Calculated properties

Q: What does HISS give for a Ge dangling bond (back-bonds to two Ge and one Si) near the interface of SiO<sub>2</sub> on strain-relaxed Si<sub>0.25</sub>Ge<sub>0.75</sub>(001) (0.5 Å into the Si0.25Ge0.75 from interface 2, total charge -1, reaction: Ge-H + H in a bond of the channel → bare Ge + H2) (remark: one path at one site in one model; the bonds that change differ from those named; the same calculation in HSE06 missed its lab check)?
A: The energy of the initial state relative to the neutral dangling bond alone, H2 in the gas and an electron at the conduction edge of Si0.25Ge0.75 is -0.86 eV and the energy of the transition state relative to the neutral dangling bond alone, H2 in the gas and an electron at the conduction edge of Si0.25Ge0.75 is 0.45 eV.